Task: estimate the DFT (r2SCAN) result for FePt2 (space group Immm).
Answer: modulus of elasticity in shear 71.2 GPa, Young's modulus E 194 GPa, Poisson ratio (ν) 0.36, ρ_calc 17.1 g/cm3, bulk modulus B 229 GPa and universal elastic anisotropy index 1.8

Q: What does DFT (r2SCAN) give for NdPdGe2 (space group #63) (remark: metallic, and in good metals electrons carry most of the heat)?
A: The electron thermal conductivity ke at 300 K (WF law) is 24 W/(m·K), the B/G is 2.67, the vl is 4.33 km/s, the transverse sound velocity is 2.17 km/s, the average sound velocity is 2.43 km/s, the Debye temperature is 265 K and the minimum lattice thermal conductivity κ_min is 0.64 W/(m·K).